Crystal; Space group; Case; Theory; Remark; Result
HfZrO4; Pc; Ti on Hf's site, net spin 1 μB at charge +1 and 0 μB at charge 0; r2SCAN; "the same atoms are lower as another defect; one charge would lose its carrier to a band; the host also self-traps holes; from an extrapolated curve; such barriers missed their lab check, and real ones can be far lower"; "height of the crossing point above the initial-state minimum in the configuration coordinate diagram, hole capture at q = 0 0.26 eV; Marcus barrier for valence-band hole capture by the 0 charge state 0.28 eV"
TiSi2; Cmcm; Al on Ti's site; PBEsol on r²SCAN geometries; not checked against measurements; solution energy of Al relative to bulk Al and bulk Ti 3.67 eV
cyclo[CH2CH2CH2CH2CH2CH2CH2CH2] adsorbed on Pt(111); -; -; rev-vdW-DF2; -; "ΔZPE of adsorption -0.08 eV; net Bader charge of the adsorbate 0.11 e; work function shift on adsorption at 1 adsorbate per 1.29 nm² -0.69 eV; ω_max of the adsorbate (harmonic) 2974 cm⁻¹"
SiH3Cl on the Si-terminated CoSi2(111) surface bearing 0.7 1,4-diisopropyl-1,4-diazabutadiene ligands per nm²; -; 1.49 nm² cell, iPr-dad: 1,4-diisopropyl-1,4-diazabutadiene; optB88-vdW//rev-vdW-DF2; the same calculation in rev-vdW-DF2 missed its lab check on clean surfaces; binding energy to the surface (negative if bound) -0.49 eV